Calculated properties

rev-vdW-DF2 predicts that rhombohedral CBrCl$_{3}$ (R3m) has a ΔH$_{f}$ of -0.13 eV per atom.
As measured, LiVO3 (monoclinic, C2/c) has a density of 3.0005 g/cm³. GGA-PBE predicts that LiVO3 (R3c) has a crystallographic density D$_{x}$ of 3.58 g/cc, an energy above the lowest-energy combination of other phases of 89 meV atom⁻¹ and an atomisation energy per atom of 5.58 eV per atom.